DFT results

Crystal & Symmetry & Case & Method & Remark & Result \\
\hline
NiGaSn & F-43m, cubic & - & PET-OMAD-S (machine-learned potential) & - & polycrystalline longitudinal elastic wave velocity vl 4.420 km/s; polycrystalline transverse sound velocity 2.279 km/s; Debye temperature from elastic constants 295.5 K \\
GaBP2 & R3m, rhombohedral & - & DFT (LDA) & doubtful: the gap is so narrow that the bands may be inverted & electron band mass 0.31 mₑ \\
Cu2AuSn2 & P3m1, trigonal & - & PET-OMat-S (machine-learned potential) & - & incompressibility 82 GPa \\
Ag2MnSnSe4 & I-42m, tetragonal & constrained to the Ag2CdSnSe4 lattice & r2SCAN+rVV10 & - & total magnetic moment per atom 0.6 μB per atom \\
ZnIn2SnN4 & I-4, tetragonal & under +2.25% shear between [100] and [001] & r2SCAN+rVV10 & - & E(ε) − E(0) 2.089 meV atom⁻¹; shear component of the stress tensor 2.066 GPa \\
RbIrS2 & R-3m & on the lattice of KIrS2 & DFT-r2SCAN & - & calculated band-gap energy 1.5 eV \\
Ga4Al3P4As3 & R3m, rhombohedral & - & MACE-MPA-0 (machine-learned potential) & - & V/N 22 Å^3/atom \\
Cd3Zn2Te5 & R3m, rhombohedral & uniaxial strain ε = -1.5% along [11-20] & HSEsol & - & V/N 31 Å^3/atom \\